Calculated properties

## AlF3 + HCOOH → Al(HCOO)F2 + HF (gas-phase protonolysis)
transition-state theory with Eckart tunneling on r2SCAN-D4//ωB97X-D3(BJ) results
remark: the same calculation in ωB97M-V missed its lab check on rates; overstated, as the saddle lies below the reactants; the pair may be trapped as a complex
log₁₀[k_∞(100 °C)/(cm³ molec⁻¹ s⁻¹)]: -9.4
log₁₀[k_∞(200 °C)/(cm³ molec⁻¹ s⁻¹)]: -9.4
log₁₀[k_∞(300 °C)/(cm³ molec⁻¹ s⁻¹)]: -9.7
log₁₀[k_∞(400 °C)/(cm³ molec⁻¹ s⁻¹)]: -10.1

## gas-phase reaction HfCpCl3 + Si(NH2)(OSiH3)3 → Hf(NH2)CpCl2 + SiCl(OSiH3)3, second reactant: a molecular model of an amino group on oxide; surface modeled: silicon oxynitride
transition-state theory with Eckart tunneling on ωB97M-V//ωB97X-D3(BJ) results
remark: not checked against measurements; another of the model's groups binds in the highest saddle, which may lie too low
log₁₀[k_∞(100 °C)/(cm³ molec⁻¹ s⁻¹)]: -23.1
log₁₀[k_∞(200 °C)/(cm³ molec⁻¹ s⁻¹)]: -22.4
log₁₀[k_∞(300 °C)/(cm³ molec⁻¹ s⁻¹)]: -21.8
log₁₀[k_∞(400 °C)/(cm³ molec⁻¹ s⁻¹)]: -21.4

## gas-phase addition reaction of MoO2Br2 with CH3OH giving MoO(CH3O)(OH)Br2
transition-state theory with Eckart tunneling on PBE0-D3(BJ)//ωB97X-D3(BJ) results
remark: not checked against measurements; may be far slower at low pressure
log₁₀[k_∞(100 °C)/(cm³ molec⁻¹ s⁻¹)]: -22.7
log₁₀[k_∞(200 °C)/(cm³ molec⁻¹ s⁻¹)]: -21.1
log₁₀[k_∞(300 °C)/(cm³ molec⁻¹ s⁻¹)]: -20.0
log₁₀[k_∞(400 °C)/(cm³ molec⁻¹ s⁻¹)]: -19.1

## gas-phase abstraction Rh(EtCp)(chd) + H → Rh(cyclo[C(CHCH3)CHCHCHCH])(chd) + H2, chd: 1,3-cyclohexadiene
transition-state theory with Eckart tunneling on ωB97M-V//ωB97X-D3(BJ) results
remark: not checked against measurements
log₁₀[k_∞(100 °C)/(cm³ molec⁻¹ s⁻¹)]: -13.0
log₁₀[k_∞(200 °C)/(cm³ molec⁻¹ s⁻¹)]: -12.5
log₁₀[k_∞(300 °C)/(cm³ molec⁻¹ s⁻¹)]: -12.1
log₁₀[k_∞(400 °C)/(cm³ molec⁻¹ s⁻¹)]: -11.8

## gas-phase reaction CoCp(CO)2 + SiH(NH2)3 → CoH(CO)2 + Si(NH2)3(cyclo[CHCHCHCHCH]), second reactant: a molecular model of a hydride on nitride; surface modeled: silicon nitride
transition-state theory with Eckart tunneling on PW6B95-D3(BJ)//ωB97X-D3(BJ) results
remark: not checked against measurements; another of the model's groups binds in the highest saddle, which may lie too low; needs a change of spin, so may be far slower
base-10 logarithm of the bimolecular rate constant in cm³ molecule⁻¹ s⁻¹ for the triplet path at 100 °C in the high-pressure limit: -33.9
base-10 logarithm of the bimolecular rate constant in cm³ molecule⁻¹ s⁻¹ for the triplet path at 200 °C in the high-pressure limit: -28.7
base-10 logarithm of the bimolecular rate constant in cm³ molecule⁻¹ s⁻¹ for the triplet path at 300 °C in the high-pressure limit: -26.2
base-10 logarithm of the bimolecular rate constant in cm³ molecule⁻¹ s⁻¹ for the triplet path at 400 °C in the high-pressure limit: -24.5

## the gas-phase ligand exchange SnCl4 + Zn(C2H5)2 → Sn(C2H5)Cl3 + Zn(C2H5)Cl
transition-state theory with Eckart tunneling on ωB97M-V//ωB97X-D3(BJ) results
remark: not checked against measurements
log₁₀[k_∞(100 °C)/(cm³ molec⁻¹ s⁻¹)]: -16.9
log₁₀[k_∞(200 °C)/(cm³ molec⁻¹ s⁻¹)]: -16.6
log₁₀[k_∞(300 °C)/(cm³ molec⁻¹ s⁻¹)]: -16.4
log₁₀[k_∞(400 °C)/(cm³ molec⁻¹ s⁻¹)]: -16.2

## gas-phase reaction CH3CH2OH + Si(OH)(OSiH3)3 → H2O + Si(OSiH3)3(OCH2CH3), second reactant: a molecular model of a lone silanol; surface modeled: silica
transition-state theory with Eckart tunneling on r2SCAN-D4//ωB97X-D3(BJ) results
remark: not checked against measurements
log₁₀[k_∞(100 °C)/(cm³ molec⁻¹ s⁻¹)]: -26.7
log₁₀[k_∞(200 °C)/(cm³ molec⁻¹ s⁻¹)]: -24.7
log₁₀[k_∞(300 °C)/(cm³ molec⁻¹ s⁻¹)]: -23.3
log₁₀[k_∞(400 °C)/(cm³ molec⁻¹ s⁻¹)]: -22.3

## gas-phase abstraction Ru(C2H5)Cp(CO)2 + CH3 → Ru(CH3CH)Cp(CO)2 + CH4
transition-state theory with Eckart tunneling on PBE0-D3(BJ)//ωB97X-D3(BJ) results
remark: not checked against measurements
log₁₀[k_∞(100 °C)/(cm³ molec⁻¹ s⁻¹)]: -15.7
log₁₀[k_∞(200 °C)/(cm³ molec⁻¹ s⁻¹)]: -15.2
log₁₀[k_∞(300 °C)/(cm³ molec⁻¹ s⁻¹)]: -14.9
log₁₀[k_∞(400 °C)/(cm³ molec⁻¹ s⁻¹)]: -14.6